First-principles data

Q: What does r2SCAN+rVV10 with HSE06 band edges give for Fm-3m KCl(100) on P42/ncm AuI(001)?
A: The barrier height for holes going from KCl to AuI is -2.09 eV and the barrier height for electrons going from AuI to KCl is 2.40 eV.